Calculated properties

Si(100)-(2×1), with one H on each dimer atom, reaction MoOF4 → MoOF3* + F* (opening one of the surface's Si-Si bonds), 1.18 nm² cell, gas at 10 Pa
functional: transition-state theory on HSE06-D3(BJ)//r²SCAN+rVV10
remark: r2SCAN+rVV10 missed its lab check on sticking probabilities; a lower path may exist; a spin crossing wasn't calculated; a structure isn't fully relaxed; an electron probably moves on adsorption; with estimated vibrations
log10 of the rate constant of the reaction from the adsorbed state in s⁻¹ (250 °C): 2.7

amorphous Al2O3 with 7.2 OH per nm², reaction O-[C3H9Si]* + Hf(NMe2)4 → O-Hf(NMe2)3* + [C3H9Si]NMe2 (Hf(NMe2)4 = tetrakis(dimethylamido)hafnium) at a full inhibitor layer of (dimethylamino)trimethylsilane (bound by SiMe3(NMe2) + H* → SiC3H9* + C2H7N; 2.7 per nm²), 1.11 nm² cell, gas at 10 Pa
functional: transition-state theory on optB88-vdW//r²SCAN+rVV10
remark: not checked against measurements; from a constrained structure, not a true saddle; one patch of a glass that a learned potential made; the slab has a lower form; the true top may be higher; with estimated vibrations
log10 of the rate constant of the reaction from the adsorbed state in s⁻¹ (250 °C): -12.5

amorphous SiO2 with 4.1 OH per nm², reaction O-H* + Mo(cht)(CO)3 → O-Mo(CO)3(cht·H)* (Mo(cht)(CO)3 = tricarbonyl(cycloheptatriene)molybdenum) at a full inhibitor layer of acetic acid (bound by AcOH + OH* → C2H3O2* + H2O; 3.4 per nm²), 1.45 nm² cell, gas at 10 Pa
functional: transition-state theory on optB88-vdW//r²SCAN+rVV10
remark: not checked against measurements; one patch of a glass that a learned potential made; the slab has a lower form; with estimated vibrations
log10 of the rate constant of the reaction from the adsorbed state in s⁻¹ (250 °C): -4.3

bare Mo(110), reaction SiH2(NEt2)2 → C8H21N2Si* + H* (by C-H scission; SiH2(NEt2)2 = bis(diethylamino)silane) at a full inhibitor layer of (dimethylamino)trimethylsilane (bound by SiMe3(NMe2) → SiC5H14N* + ½ H2; 2.0 per nm²), 1.54 nm² cell, gas at 10 Pa
functional: transition-state theory on optB88-vdW//r²SCAN+rVV10
remark: not checked against measurements; the inhibitors move aside, over an unknown barrier; with estimated vibrations
log10 of the rate constant of the reaction from the adsorbed state in s⁻¹ (250 °C): 2.6

TiN(100) (clean surface), reaction [C5H4N]* + Mo(PhEt)2 → [C5H4N]Mo(PhEt)* + PhEt (Mo(PhEt)2 = bis(ethylbenzene)molybdenum) at a full inhibitor layer of pyridine (bound by pyridine → C5H4N* + ½ H2; 4.5 per nm²), at a gas pressure of 10 Pa, in a 1.78 nm² simulation cell
functional: transition-state theory on rev-vdW-DF2//r²SCAN+rVV10
remark: not checked against measurements; from a constrained structure, not a true saddle; its electronic state is in doubt; with estimated vibrations
log10 of the rate constant of the reaction from the adsorbed state in s⁻¹ (250 °C): -45.5

Ru(0001) (clean surface), reaction MoCl5 → MoCl4* + Cl* at a full inhibitor layer of butylphosphonic acid (bound by BuPO3H2 → PC4H10O3* + ½ H2; 5.7 per nm²), at a gas pressure of 10 Pa, in a 1.57 nm² simulation cell
functional: transition-state theory on optB88-vdW//r²SCAN+rVV10
remark: not checked against measurements; each molecule is taken to wait as the bound ion; from a constrained structure, not a true saddle; the adsorbed precursor is ionized, so this holds only at about one per cell; the inhibitors move aside, over an unknown barrier; the reference layer relaxed to a lower form; with estimated vibrations
log10 of the rate constant of the reaction from the adsorbed state in s⁻¹ (400 °C): -34.0

amorphous TiO2 with 4.1 OH per nm², reaction [C6H6N]* + TiCl4 → Cl* + [C6H6N]TiCl3 at a full inhibitor layer of aniline (bound by aniline + OH* → C6H6N* + H2O; 2.7 per nm²), less one molecule per cell,, 1.46 nm² cell, gas at 10 Pa
functional: transition-state theory on HSE06-D3(BJ)//r²SCAN+rVV10
remark: not checked against measurements; from a constrained structure, not a true saddle; one patch of a glass that a learned potential made; the products lie above the transition state; with estimated vibrations
log10 of the rate constant of the reaction from the adsorbed state in s⁻¹ (250 °C): -0.2

W(110) (clean surface), reaction HfCp(NMe2)3 → Hf(C5H5)(NMe2)2* + NMe2* (HfCp(NMe2)3 = (cyclopentadienyl)tris(dimethylamido)hafnium) at a full inhibitor layer of ethanol (bound by EtOH → C2H5O* + ½ H2; 6.7 per nm²), at a gas pressure of 10 Pa, in a 1.48 nm² simulation cell
functional: transition-state theory on rev-vdW-DF2//r²SCAN+rVV10
remark: not checked against measurements; from a constrained structure, not a true saddle; the inhibitors move aside, over an unknown barrier; with estimated vibrations
log10 of the rate constant of the reaction from the adsorbed state in s⁻¹ (250 °C): -42.8

a-Si3N4 with an areal density of 4.3 per nm² for NH2 and 4.3 per nm² for NH, reaction [C2H3O2]* + Hf(NEtMe)4 → NEtMe* + [C2H3O2]Hf(NEtMe)3 (Hf(NEtMe)4 = tetrakis(ethylmethylamido)hafnium) at a full inhibitor layer of acetic acid (bound by AcOH + NH2* → C2H3O2* + NH3; 4.3 per nm²), at a gas pressure of 10 Pa, in a 1.16 nm² simulation cell
functional: transition-state theory on rev-vdW-DF2//r²SCAN+rVV10
remark: not checked against measurements; crowded by its periodic images; from a constrained structure, not a true saddle; its edge-sharing tetrahedra may be unusually reactive; one patch of a glass that a learned potential made; the slab has a lower form; with estimated vibrations
log10 of the rate constant of the reaction from the adsorbed state in s⁻¹ (250 °C): -17.7

amorphous HfO2 film surface with an areal OH density of 6.7/nm², reaction Ru(dmpd)2 → Ru(dmpd)* + dmpd* (Ru(dmpd)2 = bis(2,4-dimethylpentadienyl)ruthenium), at a gas pressure of 10 Pa, in a 1.19 nm² simulation cell
functional: transition-state theory on ωB97M-V//r²SCAN+rVV10
remark: r2SCAN+rVV10 missed its lab check on sticking probabilities; a lower path may exist; crowded by its periodic images; one patch of a glass that a learned potential made; other bonds change too; the saddle may be that of another motion; with estimated vibrations
log10 of the rate constant of the reaction from the adsorbed state in s⁻¹ (250 °C): -17.1

amorphous Ta2O5 film surface with an areal OH density of 4.7/nm², reaction O-[C5H13O2Si]* + HfCl4 → O-HfCl3* + [C5H13O2Si]Cl at a full inhibitor layer of trimethoxy(propyl)silane (bound by Si(nPr)(OMe)3 + H* → SiC5H13O2* + CH4O; 1.6 per nm²), less one molecule per cell,, at a gas pressure of 10 Pa, in a 1.27 nm² simulation cell
functional: transition-state theory on ωB97M-V//r²SCAN+rVV10
remark: not checked against measurements; one patch of a glass that a learned potential made; the slab has a lower form; with estimated vibrations
log10 of the rate constant of the reaction from the adsorbed state in s⁻¹ (250 °C): -9.7

amorphous MoO3 with an OH density of 4.1 nm⁻², as a model of native Mo oxide, reaction [C6H6N]* + Hf(NMe2)4 → NMe2* + [C6H6N]Hf(NMe2)3 (Hf(NMe2)4 = tetrakis(dimethylamido)hafnium) at a full inhibitor layer of aniline (bound by aniline + OH* → C6H6N* + H2O; 2.7 per nm²), at a gas pressure of 10 Pa, in a 1.46 nm² simulation cell
functional: transition-state theory on rev-vdW-DF2//r²SCAN+rVV10
remark: not checked against measurements; a structure isn't fully relaxed; an inhibitor lifts off the surface, over an unknown barrier; from a constrained structure, not a true saddle; its electronic state is in doubt; one patch of a glass that a learned potential made; with estimated vibrations
log10 of the rate constant of the reaction from the adsorbed state in s⁻¹ (250 °C): 5.3